We ran DFT (LDA) on CoNiCu (P3m1) and found that its V/N is 10.3 Å^3/atom. When CsI (Fm-3m) (+1.5% biaxial strain in the (001) plane) is calculated with DFT-PBEsol, the theoretical density is 3.761 g cm⁻³, the mean nearest-neighbour (NN) spacing is 3.810 Å, the shortest Cs–X distance (X in the first shell) is 3.810 Å, the maximum distance from Cs to its first-shell neighbors is 3.880 Å and the strain perpendicular to the (001) plane is -0.309 %. Experimentally, unstrained CsI (CsCl type, Pm-3m) has a density of 4.537 g/cm³ (300 K, X-ray).